CoZr3Ni2Si3 [P3m1], (0001) biaxial strain, ε = -1%; GGA-PBE; perpendicular strain ε⊥ along the (0001) normal: 1.192 %
V3Sb2 [R-3m], (0001) biaxial strain, ε = -2%; r²SCAN; perpendicular strain ε⊥ along the (0001) normal: 1.048 %
Mo4S5Se3 [P3m1], +2% biaxial strain in the (0001) plane; PBE+D3(BJ); perpendicular strain ε⊥ along the (0001) normal: -0.700 %
In2GaAlO6 [R3], (0001) biaxial strain, ε = +1.2%; GGA-PBEsol; perpendicular strain ε⊥ along the (0001) normal: -1.033 %
Sc3In2AlN6 [P3m1], (0001) biaxial strain, ε = +1.5%; GGA-PBEsol; perpendicular strain ε⊥ along the (0001) normal: -0.710 %
Li6PBi [P-6m2], (0001) biaxial strain, ε = -0.75%; GGA-PBE; perpendicular strain ε⊥ along the (0001) normal: 0.051 %
A-type La2O3, (0001) biaxial strain, ε = -3%; GGA-PBEsol; perpendicular strain ε⊥ along the (0001) normal: 3.866 %
TiSn3S7Te [R3m], (0001) biaxial strain, ε = +0.75%; GGA-PBE; perpendicular strain ε⊥ along the (0001) normal: -0.457 %
SnGe2Te3 [P-3m1], +2% biaxial strain in the (0001) plane; GGA-PBEsol; perpendicular strain ε⊥ along the (0001) normal: -1.729 %
NbW2MoS8 [P3m1], (0001) biaxial strain, ε = -2%; PBE+D3(BJ); perpendicular strain ε⊥ along the (0001) normal: 0.614 %
FeCoNi [P3m1], (0001) biaxial strain, ε = +0.5%; GGA-PBE; perpendicular strain ε⊥ along the (0001) normal: -0.327 %
TaCu [R-3m], (0001) biaxial strain, ε = +2.25%; GGA-PBEsol; perpendicular strain ε⊥ along the (0001) normal: -1.501 %
ZrVN2 [P-3m1], (0001) biaxial strain, ε = -1.5%; GGA-PBEsol; perpendicular strain ε⊥ along the (0001) normal: 1.016 %
In2Ga3AlAs6 [P3m1], (0001) biaxial strain, ε = +0.5%; GGA-PBEsol; perpendicular strain ε⊥ along the (0001) normal: -0.262 %
ZnS [P63mc], (0001) biaxial strain, ε = -1.6%; r²SCAN; perpendicular strain ε⊥ along the (0001) normal: 0.986 %
Li2NbBiO6 [R3], (0001) biaxial strain, ε = +1.2%; GGA-PBE; perpendicular strain ε⊥ along the (0001) normal: -0.331 %
TiZrS4 [P-3m1], (0001) biaxial strain, ε = +1.2%; r2SCAN+D3(BJ); perpendicular strain ε⊥ along the (0001) normal: -0.525 %
Li6CdZn [R-3m], (0001) biaxial strain, ε = -2.4%; GGA-PBEsol; perpendicular strain ε⊥ along the (0001) normal: 1.520 %
SnGe3Si8 [P3m1], (0001) biaxial strain, ε = +1.2%; GGA-PBEsol; perpendicular strain ε⊥ along the (0001) normal: -0.478 %
InGaO3 [R32], (0001) biaxial strain, ε = +0.5%; GGA-PBEsol; perpendicular strain ε⊥ along the (0001) normal: -0.463 %
WSi3C4 [P3m1], +1.5% biaxial strain in the (0001) plane; r²SCAN; perpendicular strain ε⊥ along the (0001) normal: -0.547 %
hexagonal BN, (0001) biaxial strain, ε = -3%; rev-vdW-DF2; perpendicular strain ε⊥ along the (0001) normal: -0.568 %
HfZrN2 [P-6m2], (0001) biaxial strain, ε = -1.2%; GGA-PBEsol; perpendicular strain ε⊥ along the (0001) normal: 0.618 %
GaAlPSb [P3m1], (0001) biaxial strain, ε = +1%; GGA-PBEsol; perpendicular strain ε⊥ along the (0001) normal: -0.420 %